DFT results

α-cristobalite SiO2(101) with 4.9 single silanols per nm², reaction O-SiH(NMe2)2* + H2O + H2O → O-SiH(NMe2)(OH)* + HNMe2 + H2O (co-reactant's ligand exchange; following O-H* + SiH(NMe2)3 → O-SiH(NMe2)2* + HNMe2; the grafted Si is bonded to one O of the surface), 1.63 nm² cell by ωB97M-V//r2SCAN+rVV10 (remark: not checked against measurements) → co-adsorption energy of both molecules before reaction (negative if bound) -1.25 eV, reaction energy (from the separated reactants to the separated products) -0.12 eV, reaction energy (from the separated reactants to the separated products, at the best site found) -0.51 eV, reaction energy (from the separated reactants to the adsorbed products, before desorption) -1.08 eV, desorption energy of both gaseous products 0.96 eV